First-principles data

Formula  System  Method  Remark  Result
porous OSG low-k dielectric (SiCOH) with Si:CH3 = 3:2 (represented by Si27C18O45H54)  reaction Si-O + HBr → Si-Br + H-O of one molecule with one Si-O bond, at one 1.61 Å bond picked as typical, with the attacked Si bonded to 4 O, and the leaving O to 2 Si at an angle of 143° to the bond  transition-state theory on r²SCAN+rVV10  not checked against measurements; the glass is a bond-switching model; the highest of 2 saddles; no tunnelling or back reaction  log10 of the prefactor in s⁻¹ (including the zero-point term, 900 °C) 12.0
Si28B6P4O75 model of BPSG with three B and two P for every 14 Si  reaction B-O + HCl → B-Cl + H-O of one molecule with one B-O bond, at one 1.37 Å bond picked for a low transition state, with the attacked B bonded to 3 O, and the leaving O to 1 B and 1 Si at an angle of 118° to the bond  transition-state theory on r²SCAN+rVV10  not checked against measurements; the glass is a bond-switching model; the attacked bond doesn't fully break; no tunnelling or back reaction  log10 of the prefactor in s⁻¹ (including the zero-point term, 25 °C) 12.8; log10 of the rate constant in s⁻¹ (once the molecule is beside the bond, 400 °C) 2.7; log10 of the rate per bond in s⁻¹ (in equilibrium with the gas at 1 bar, 400 °C) -0.3; log10 of the prefactor in s⁻¹ (including the zero-point term, 400 °C) 12.6; log10 of the rate constant in s⁻¹ (once the molecule is beside the bond, 900 °C) 6.9; log10 of the rate per bond in s⁻¹ (in equilibrium with the gas at 1 bar, 900 °C) 2.3
P-doped amorphous SiO2 (PSG) with eight Si atoms for every P atom (simulation cell Si32P4O74)  reaction Si-O + H2 → Si-H + H-O of one molecule with one Si-O bond, at one 1.63 Å bond picked for a low transition state, with the attacked Si bonded to 4 O, and the leaving O to 2 Si at an angle of 127° to the bond  transition-state theory on r²SCAN+rVV10  not checked against measurements; the glass is a bond-switching model; no tunnelling or back reaction  log10 of the prefactor in s⁻¹ (including the zero-point term, 900 °C) 9.6
a-SiOCN containing 11 at.% H (Si40O40N18C10H14 cell)  reaction Si-O + H2O → Si-OH + H-O of one molecule with one Si-O bond, at one 1.62 Å bond picked as typical, with the attacked Si bonded to 3 O and 1 N, and the leaving O to 2 Si at an angle of 120° to the bond  transition-state theory on r²SCAN+rVV10  not checked against measurements; the glass is a bond-switching model; the attacked bond doesn't fully break; no tunnelling or back reaction  log10 of the prefactor in s⁻¹ (including the zero-point term, 900 °C) 11.8
amorphous Si40C44H60 (SiC:H, [H] = 42 at.%)  reaction Si-H + HF → Si-F + H2 of one molecule with one Si-H bond, at one 1.49 Å bond picked as typical, with the attacked Si bonded to 2 H and 2 C, and the leaving H to 1 Si  transition-state theory on r²SCAN+rVV10  not checked against measurements; the glass is a bond-switching model; no tunnelling or back reaction  log10 of the prefactor in s⁻¹ (including the zero-point term, 25 °C) 13.7; log10 of the rate constant in s⁻¹ (once the molecule is beside the bond, 400 °C) 0.3; log10 of the rate per bond in s⁻¹ (in equilibrium with the gas at 1 bar, 400 °C) -3.6; log10 of the prefactor in s⁻¹ (including the zero-point term, 400 °C) 13.1; log10 of the rate constant in s⁻¹ (once the molecule is beside the bond, 900 °C) 5.5; log10 of the rate per bond in s⁻¹ (in equilibrium with the gas at 1 bar, 900 °C) 0.5
hydrogenated amorphous silicon carbonitride (SiCN:H) with 39% H (modelled as Si36N22C28H54)  reaction Si-CH3 + NH3 → Si-NH2 + CH4 of one molecule with one Si-CH3 bond, at one 1.87 Å bond picked as typical, with the attacked Si bonded to 1 N and 3 C, and the leaving C to 3 H and 1 Si at angles of 105°, 113° and 116° to the bond  transition-state theory on r²SCAN+rVV10  not checked against measurements; the glass is a bond-switching model; no tunnelling or back reaction  log10 of the prefactor in s⁻¹ (including the zero-point term, 900 °C) 14.3
fluorosilicate glass (SiOF) with 7% F (modelled as Si36F8O68)  reaction Si-O + NH3 → Si-NH2 + H-O of one molecule with one Si-O bond, at one 1.62 Å bond picked as typical, with the attacked Si bonded to 4 O, and the leaving O to 2 Si at an angle of 141° to the bond  transition-state theory on r²SCAN+rVV10  not checked against measurements; the glass is a bond-switching model; no tunnelling or back reaction  log10 of the prefactor in s⁻¹ (including the zero-point term, 900 °C) 10.5
amorphous organosilicate dielectric (SiCOH) averaging 0.33 methyl groups per silicon atom (simulated as Si30C10O55H30)  reaction Si-O + H2 → Si-H + H-O of one molecule with one Si-O bond, at one 1.62 Å bond picked for a low transition state, with the attacked Si bonded to 4 O, and the leaving O to 2 Si at an angle of 122° to the bond  transition-state theory on r²SCAN+rVV10  not checked against measurements; the glass is a bond-switching model; no tunnelling or back reaction  log10 of the prefactor in s⁻¹ (including the zero-point term, 900 °C) 8.6